Calculated properties

Pb24O23S (space group Amm2, orthorhombic)
functional: HSE06+D3
formation energy per atom: -1.01 eV per atom